DFT results

At the r²SCAN level, an H atom (neighbours Ga at 1.77 Å (which has 5 O), In at 1.87 Å (5 O), Ga at 2.16 Å (4 O); nearest O at 2.33 and 2.46 Å) at interstitial H (charge -1; as H on metal; nearest metals Ga at 1.8 Å, In at 1.9 Å, Ga at 2.2 Å, Ga at 3.2 Å and Ga at 3.3 Å) in amorphous phase of In-Ga-Zn-O with 1:4:1 cation stoichiometry (remark: such values missed their lab check, which had only other elements; a learned potential made the glass; usually not the lowest form at this charge; includes a lasting rearrangement of the glass) shows a quadrupole coupling C_Q of ²H of 0.065 MHz and a field-gradient asymmetry η of 0.41.